Computed values

[r2SCAN's bands with HSE06's correction to the gap (without spin-orbit coupling)] Si2O3Cl2 (R-3), temperature: 300, carriers: electrons, doping: 19: calculated E_g of the input bands = 7.22 eV